Simulation summary

* amorphous In-Zn oxide (In:Zn = 1:5), O atom (bonded to 4 Zn; 3.43 Å from the defect) (the lower in coupling of 2 such) at an O vacancy (charge +2; the missing O was bonded to 4 Zn; nearest metals Zn at 1.9 Å, Zn at 2.0 Å, Zn at 2.1 Å, Zn at 2.5 Å and Zn at 2.9 Å): r2SCAN (remark: such values missed their lab check; a learned potential made the glass) quadrupole coupling C_Q of ¹⁷O -1.86 MHz, field-gradient asymmetry η 0.81
* incoming H atom adsorbed on Ru(0001) with 5.9 C2H5 per nm² already on the surface, simulation cell of 1.02 nm² in the surface plane: r2SCAN+rVV10//rev-vdW-DF2 (remark: the same calculation in rev-vdW-DF2 missed its lab check on clean surfaces) formation energy (against H2(g)) -0.70 eV, change in adsorption energy from the clean surface (positive if weaker) 0.03 eV
* ScCl2 + SiCl4 abstraction channel of the gas-phase ScCl3 + SiCl3 reaction: CCSD(T)//ωB97X-D3(BJ) (remark: the same calculation in ωB97M-V missed its lab check on transition metals' reaction enthalpies) reaction enthalpy at 298 K 58.9 kJ/mol
* Al(CH3)2Cl* → Al(CH3)Cl* + CH3* on Al/Co-terminated CoAl(110): optB88-vdW//rev-vdW-DF2 (remark: the same calculation in rev-vdW-DF2 missed its lab check; it probably has a faster way to split) activation barrier from the adsorbed reactant 0.26 eV, energy of the transition state relative to the gas-phase reactant -1.28 eV
* a free-standing (101) film of 8 cation layers cut from polar orthorhombic (Pca21) ZrO2, polar axis c, in-plane lattice relaxed, with areas as cut, with 1 × (OH⁻ added on the positive face and H⁺ added on the negative face) per 37 Å² cell: r2SCAN+rVV10 (remark: not checked against measurements) change from the bulk in the spacing between cation layers 1 and 2 (counted from the polarization's positive face) -8.8 %, change from the bulk in the spacing between cation layers 2 and 3 (counted from the polarization's positive face) 1.0 %, change from the bulk in the spacing between cation layers 3 and 4 (counted from the polarization's positive face) 0.3 %, change from the bulk in the spacing between cation layers 4 and 5 (counted from the polarization's positive face) 1.6 %, change from the bulk in the spacing between cation layers 5 and 6 (counted from the polarization's positive face) -1.1 %, change from the bulk in the spacing between cation layers 6 and 7 (counted from the polarization's positive face) 6.4 %
* substrate-free 1L 2H-MoS2 with one Pt adatom: r2SCAN+rVV10 (remark: such values missed their lab check) transition level above valence band (+1/0) -0.17 eV, transition level below conduction band (+1/0) 1.94 eV, transition level relative to the vacuum level (+1/0) -6.33 eV, transition level above valence band (0/-1) 2.13 eV, transition level below conduction band (0/-1) -0.36 eV, transition level relative to the vacuum level (0/-1) -4.03 eV
* GaAl7N8 [Cm], B on Ga's site, an ordered alloy: HSE06 distance from the B atom to its nearest neighbour, N (charge 0) 1.66 Å, displacement of the B atom from the lattice site (charge 0) 0.02 Å
* SiCl4 adsorbed on Cu(100), with half a layer of Cl in fourfold hollows (c(2×2)), undissociated, 0.99 molecules/nm²: vdW-DF2 (remark: not checked against measurements) adsorption energy (negative if bound) -0.36 eV